First-principles data

With r2SCAN+rVV10//rev-vdW-DF2, we obtain for CH₃CH(a) → CH₃C(a) + H(a) on Al₃Sc(111)-Al/Sc (remark: the same calculation in rev-vdW-DF2 missed its lab check) an activation energy from the adsorbed reactant of 1.41 eV.
With HISS, we obtain for W replacing Hf near the interface of an amorphous HfO₂ layer on amorphous InGa₃Zn₂O₈ (0.6 Å from interface 2 in a-HfO₂, coordinated by 6 O) (remark: one site in one model; one charge is only metastable; the same calculation in HSE06 missed its lab check) a +1/0 CTL referenced to the VBM of amorphous InGa₃Zn₂O₈ of 3.91 eV.
Calculations on MoOCl₂* → MoOCl* + Cl* on the Si-terminated (10-11) surface of hexagonal MoSi₂ with harmonic transition-state theory on rev-vdW-DF2 (remark: this method missed its lab check on barriers) yield a base-10 logarithm of the forward reaction rate constant in s⁻¹ at 200 °C of 3.2, a base-10 logarithm of the forward reaction rate constant in s⁻¹ at 300 °C of 4.9, a base-10 logarithm of the forward reaction rate constant in s⁻¹ at 400 °C of 6.1 and a base-10 logarithm of the per-site reverse rate constant in s⁻¹ at 300 °C and unit coverages of 4.7.
Calculations on N at the coincidence interface of Mo(110) with Ru(0001) (one solute atom per 1.05 nm², matched at 15:16 surface cells, rotated by 24.7°, Ru strained by 3% and 0.9%) with DFT-r2SCAN (remark: this method missed its lab check; an idealized interface, with no sites tried inside the Ru) yield a Rice-Wang change in work of separation per solute atom, solute on the Mo fracture surface (negative if embrittling) of -1.65 eV and a change in ideal work of separation per area, solute remaining on the Mo surface of -0.25 J/m2.
With DFT-r2SCAN, we obtain for copper (Cu) in Fm-3m ((111)[11-2] shear superimposed on a constant hydrostatic tensile stress of 2 GPa, other stress components relaxed, stress and strain relative to the hydrostatic state) a shear stress based on instantaneous area at a shear strain γ of 1.4% of 0.47 GPa, a shear stress based on instantaneous area at a shear strain γ of 3.5% of 1.07 GPa, a shear stress based on instantaneous area at a shear strain γ of 7% of 1.80 GPa, a shear stress based on instantaneous area at a shear strain γ of 10.5% of 2.19 GPa, a shear stress based on instantaneous area at a shear strain γ of 11.4% of 2.24 GPa and a shear stress based on instantaneous area at a shear strain γ of 12.2% of 2.26 GPa.
With scalar-relativistic PBE0, we obtain for a pair of neutral Te and I atoms in vacuum (lowest-lying state found, measured from the free-atom dissociation limit) (remark: not checked against measurements) an energy relative to the separated atoms at R = 0.35 Å of 9908.1 eV, an energy relative to the separated atoms at R = 0.4 Å of 6957.0 eV, an energy relative to the separated atoms at R = 0.45 Å of 5013.7 eV, an energy relative to the separated atoms at R = 0.5 Å of 3706.6 eV, an energy relative to the separated atoms at R = 0.6 Å of 2080.6 eV and an energy relative to the separated atoms at R = 0.7 Å of 1238.8 eV.
Calculations on 3-atom Ag nucleus on a W(110) substrate (lowest-energy isomer identified, without surface reaction) with RPBE (remark: the same calculation in r2SCAN+rVV10 missed its lab check) yield an Eb/n relative to isolated adatoms (positive = attractive) of 0.01 eV, a dissociation energy for loss of one atom as an isolated adatom of -0.01 eV, a formation energy per atom relative to the bulk metal of -0.30 eV and a per-atom atomization energy of the supported cluster, to free atoms and the bare surface of 2.32 eV.
Calculations on wurtzite GaN with Zn on 4.17% of the cation sites and Zr on 4.17% of the cation sites (stress-free, one quasi-random Ga44Zn2Zr2N48 cell) with DFT-r2SCAN (remark: not checked against measurements) yield a basal-plane static dielectric constant at fixed strain of 10.01 and a static dielectric tensor component ε33 at fixed strain of 11.33.
Calculations on adsorbed O₂ on Si-terminated Mo₅Si₃(110) with rev-vdW-DF2 (remark: this method missed its lab check on binding energies; some starts fell apart, so it may be short-lived) yield an adsorption free energy in the harmonic approximation at 200 °C and 10 Pa of -1.58 eV, an adsorption free energy in the harmonic approximation at 300 °C and 10 Pa of -1.33 eV and an adsorption free energy in the harmonic approximation at 400 °C and 10 Pa of -1.09 eV.
Calculations on the reaction H2O(g) → OH* + H* (dissociative adsorption; OH goes to the Si atom and H to the Ge atom) at the two atoms of one dimer (bare Si and bare Ge) on clean Si(001)-2×1 (2.36 nm² cell) with transition-state theory on rev-vdW-DF2//r2SCAN+rVV10 (remark: r2SCAN+rVV10 missed its lab check on barriers) yield a log10 of the number of barrier crossings per second per free site from the gas at 1 Torr, 400 °C of 4.1, a log10 of the number of barrier crossings per second per free site from the gas at 1 Torr, 600 °C of 3.7, a log10 of the number of barrier crossings per second per free site from the gas at 1 Torr, 800 °C of 3.5, a log10 of the number of barrier crossings per second per free site from the gas at 1 Torr, 1000 °C of 3.3, a log10 of the surface reaction rate constant in s⁻¹, starting from the adsorbed state, at 400 °C of 9.5 and a log10 of the surface reaction rate constant in s⁻¹, starting from the adsorbed state, at 600 °C of 10.2.
With HSE06 on r2SCAN geometries, we obtain for substitutional Se solute on the Te site at a coherent (111) twin boundary in zinc telluride (ZnTe) in F-43m (rotational twin, charge state 0) (remark: not checked against measurements) a ΔE_seg (site adjacent to the fault plane, nearest position, negative = segregation favored) of 0.004 eV and a segregation energy at the lowest-energy site near the fault (negative = bound) of 0.001 eV.
Calculations on the reaction HfCp2Cl2 → Hf(C5H5)2Cl* + Cl* (HfCp2Cl2 = dichlorobis(cyclopentadienyl)hafnium) at a full inhibitor layer of butanethiol (bound by BuSH → C4H9S* + ½ H2; 5.7 per nm²), less one molecule per cell, on Ru (0001), bare (lateral cell area: 1.57 nm²) with r2SCAN+rVV10 (remark: its electronic state is in doubt) yield a reacting Hf–Cl bond distance at the saddle point of 3.34 Å and a reacting Cl–Ru bond distance at the saddle point of 2.45 Å.
Calculations on the etch reaction ZnO(s) + 2 Htfac(g) → Zn(tfac)2(g) + H2O(g) (tfac = trifluoroacetylacetonate) of bulk ZnO in P63mc with r2SCAN+rVV10 yield a net reaction energy per atom removed of 0.28 eV.
Calculations on a Si atom (in H9NSi3; bonded to 3 H and N) of reacted trisilylamine (rearranged) on bare MgO(100) (coverage 0.71 per nm²) with PBEsol ΔSCF on r2SCAN+rVV10 geometries (remark: not checked against measurements; other products may be lower) yield a Si 2p3/2 binding energy shift relative to Si bonded to 3 H and N in gas-phase SiH₃(NSi₂H₆) of -2.05 eV.
Calculations on isolated Co(ads) at step B (triangular microfacet) of Pt(111) with r2SCAN+rVV10 (remark: this method missed its lab check on metal adatoms; the slab's magnetism may be an artefact) yield an E_ads at the step foot (vs. free atom, negative = bound) of -4.809 eV.
With DFT-HSE06, we obtain for a rhenium atom occupying a silicon lattice site in alpha-quartz silica (total magnetic moment 4 μB for q = -1 and 3 μB for q = -2, metastable configuration at q = -2) (remark: the spin is unsure; such energies were too low in their lab check) a vertical photoionization energy for electron emission from charge state -2 of 3.41 eV and a vertical luminescence energy for valence-band hole capture, initial defect charge -2 of 4.41 eV.